Computed values

Formula & Space group & Theory & Magnetic moment per atom [Bohr magnetons per atom] \\
\hline
K2(SH)(SeH) & Pm & r²SCAN+rVV10 & 0.00 \\